Simulation summary

formula, space group, case, theory, result
V3N2, Pmn21, (001) surface, DFT (PBEsol), surface energy 2.84 J/m²
Cu4KSe3, "P4/mmm, #123", -, r2SCAN meta-GGA, "product of λ and the phonons' mean square energy in r2SCAN, with any correction for spin-orbit coupling 35 meV²; logarithmic mean energy of the phonons that couple 6.91 meV"